Crystal & Symmetry & System & Method & Remark & Result \\
\hline
IrBaSi (001) surface & P4/nmm & terminated by Ba over Si & r2SCAN+rVV10 & - & work function Φ 2.68 eV \\
Sn$_2$PtLa$_6$ (11$\bar{2}$0) surface & P$\bar{6}$2m & terminated by La over 2 La and, on the other side, terminated by 2 La over PtSn$_2$ & DFT-r2SCAN & - & averaged surface energy E$_{surf}$ 0.78 J/m²; mean tensile surface stress averaged over in-plane directions 1.0 N/m \\
α-ThSi2-type LaSi2 & I41/amd & (112) surface, ending in Si over La & DFT-r2SCAN & - & surface energy σ 0.76 J/m² \\
MgZn3O4 & Pmn21 & Mg vacancy & r2SCAN with HSE06 band edges & further charges may be stable & charge-state transition level (-1/-2) referenced to the VBM 1.85 eV; charge-state transition level (-1/-2) under the CBM 1.35 eV \\
AgCu$_4$U (111) surface & F$\bar{4}$3m & terminated by half a layer of Ag over 3 Cu and, on the other side, terminated by half a layer of Ag over Cu & DFT-r2SCAN & - & averaged surface energy E$_{surf}$ 1.49 J/m²; mean tensile surface stress averaged over in-plane directions 1.2 N/m \\
GeO2 & P42/mnm & Pt migration by the interstitial mechanism, rutile, charge +2 & DFT-r2SCAN & - & migration barrier along [0 0 1] 1.52 eV; E$_m$ (3D, upper bound) 1.70 eV \\
Ba$_3$P$_6$O$_6$N$_8$ & P$\bar{3}$ & barium vacancy ($\mathrm{V_{Ba}}$), site 1a at 0 0 0 & r2SCAN with HSE06 band edges & further charges may be stable & zero-phonon line for electron capture in charge state -1 5.06 eV; structural relaxation energy after a defect of charge -1 captures an electron 1.03 eV; average vibrational quantum for electron capture by a centre of charge -1 87 meV; lower-bound estimate of the Huang–Rhys parameter S for electron trapping in charge state -1 11.8; classical electron capture barrier for charge state -1 3.93 eV; emission maximum assuming radiative electron capture by a center of charge -1 4.03 eV \\
cinnabar-type HgSe & - & oxygen substitutional on selenium ($\mathrm{O_{Se}}$) & r2SCAN+rVV10 with HSE06 band edges & further charges may be stable & charge-state transition level (+2/0) referenced to the VBM 0.10 eV; charge-state transition level (+2/0) under the CBM 1.32 eV \\